When Pt₂NdSiGe (I4mm, tetragonal) (+1.2% shear, axes [001] and [100]) is calculated with DFT-PBEsol (remark: doubtful: the average over energy may be far from the value at the Fermi level itself, and can even change the other way), the DOS within ~0.2 eV of EF is 1.569 states/eV per atom.
When Sn₅Ag₃ (Cm, monoclinic) is calculated with rVV10, the DOS within ~0.2 eV of EF is 0.398 states/eV per atom.
When ordered Hf₀.₅Ti₂.₅C₂ (P3m1, trigonal) is calculated with rev-vdW-DF2, the DOS within ~0.2 eV of EF is 0.329 states/eV per atom.
We ran DFT-HSE06 on Pt2Ni2AgRu3 (I4mm) (on the lattice of Pt2Ni2CuRu3) and found that its DOS within ~0.2 eV of EF is 0.840 states/eV per atom.
When SnTiS₂Se₂ (Cm, monoclinic) is calculated with rVV10, the DOS within ~0.2 eV of EF is 0.238 states/eV per atom, the Hill-averaged shear modulus GH is 15.74 GPa, the isotropic Young's modulus in the Voigt–Reuss–Hill (VRH) scheme is 40.71 GPa and the νH is 0.294.
We ran DFT-r2SCAN on Ni₄Co₅Rh (P3m1, trigonal) (biaxial ε∥ = -1.5%, (0001) plane) and found that its DOS within ~0.2 eV of EF is 0.786 states/eV per atom, its spin polarization P close to the Fermi level is -63.18 % and its largest atomic spin magnetic moment is 1.959 Bohr magnetons.
We ran DFT-HSE06 on Cr₂WV₂ (R3̄m, rhombohedral) and found that its DOS within ~0.2 eV of EF is 0.416 states/eV per atom.
We ran DFT-HSE06 on AlAu₇ (Fm3̄m, cubic) and found that its DOS within ~0.2 eV of EF is 0.220 states/eV per atom.
We ran DFT (LDA) on AuRh₅ (P4/mmm, tetragonal) and found that its DOS within ~0.2 eV of EF is 1.350 states/eV per atom.
We ran DFT-r2SCAN on MoRu₂AlN₄ (P3m1, trigonal) (in the CrRu₂MoN₄ lattice) and found that its DOS within ~0.2 eV of EF is 0.558 states/eV per atom.
When Rh₅IrWTa (Amm2, orthorhombic) is calculated with r2SCAN+rVV10, the DOS within ~0.2 eV of EF is 0.548 states/eV per atom.
We ran SCAN+rVV10 on AuCoTaMg (P4mm, tetragonal) (in the MgTaPtAu lattice) and found that its DOS within ~0.2 eV of EF is 0.728 states/eV per atom and its average Fermi velocity is 3.361 10⁵ m/s.